Simulation summary

Within PBEsol, GeSiC (P3m1) (at 1.5 GPa) is found to have a theoretical electronic band gap of 0.00 eV.

Ba2RuSnO6 (P4/mmm) was studied in r2SCAN (remark: doubtful; without LO-TO splitting), where its maximum zone-center phonon frequency (no LO-TO splitting) equals 690 cm^-1.

Within rMS-RPBEl, Sc$_{5}$Co$_{4}$Ni (P4/mmm) (+2.4% uniaxial deformation along [100], cell otherwise fixed) is found to have a magnetic moment per atom of 0.14 Bohr magnetons per atom.

Within PET-OMat-S (machine-learned potential), In$_{2}$BNP$_{2}$ (Cm) is found to have an average volume per atom of 17.4 Å3/atom.

Bi$_{4}$P$_{2}$S$_{3}$ (P-3m1) was studied in HSE06+D3, where its theoretical lowest direct bandgap equals 1.204 eV.

Ta$_{2}$Pb (I4/mmm) ((110) plane strained biaxially by -3.6%) was studied in r2SCAN, where its lattice parameter a equals 3.558 Å, its c-axis length equals 8.930 Å, its density equals 16.75 g/cm³, its ⟨d$_{NN}$⟩ equals 2.826 Å, its minimum first-shell distance around Pb equals 2.891 Å and its distance from Pb to its farthest first-shell neighbor equals 3.019 Å.

Within PET-OMAD-S (machine-learned potential), Al$_{5}$NAs$_{4}$ (R3m) is found to have a lowest optical phonon frequency at Γ (imaginary shown as negative) of 47.03 cm^-1.

Within PBEsol, Ba3Hf2S7 (I4/mmm) is found to have a C$_{13}$ of 33.90 GPa, a C$_{33}$ of 126.1 GPa, a C$_{44}$ of 24.43 GPa, a Hill-averaged Poisson ratio of 0.280, a polycrystalline longitudinal elastic wave velocity v$_{l}$ of 4.607 km/s and a polycrystalline shear wave velocity of 2.545 km/s.